Computed values

DFT (r2SCAN) predicts that Sr3Ag4In4 (space group Immm, orthorhombic) has a reflectance (450 nm) of 57 %, a reflectance (550 nm) of 60 %, a reflectance (633 nm) of 56 % and a reflectance (650 nm) of 57 %.

DFT (r2SCAN) predicts that Sr2FeGa3 (space group P6_3/mmc, hexagonal) has a reflectance (450 nm) of 44 %, a reflectance (550 nm) of 53 %, a reflectance (633 nm) of 59 % and a reflectance (650 nm) of 61 %.

DFT (r2SCAN) gives Y3Mg2RhIr2Sn (space group Amm2, orthorhombic) a reflectance (450 nm) of 55 %, a reflectance (550 nm) of 50 %, a reflectance (633 nm) of 52 % and a reflectance (650 nm) of 53 %.

DFT (r2SCAN) gives Sr2Pd3 (space group Cmce) a reflectance (450 nm) of 45 %, a reflectance (550 nm) of 46 %, a reflectance (633 nm) of 45 % and a reflectance (650 nm) of 46 %.

DFT (r2SCAN) predicts that Hf5Ru4Zn (space group P4/mmm) has a reflectance (450 nm) of 48 %, a reflectance (550 nm) of 52 %, a reflectance (633 nm) of 55 % and a reflectance (650 nm) of 55 %.

DFT (r2SCAN) gives TiMoSb4 (space group Cm, monoclinic) a reflectance (450 nm) of 52 %, a reflectance (550 nm) of 51 %, a reflectance (633 nm) of 51 % and a reflectance (650 nm) of 52 %.

DFT (r2SCAN) predicts that LaRuGa2 (space group Pnma) has a reflectance (450 nm) of 51 %, a reflectance (550 nm) of 51 %, a reflectance (633 nm) of 52 % and a reflectance (650 nm) of 52 %.

DFT (r2SCAN) gives Sr2Cu2In3 (space group C2/m) a reflectance (450 nm) of 53 %, a reflectance (550 nm) of 60 %, a reflectance (633 nm) of 67 % and a reflectance (650 nm) of 68 %.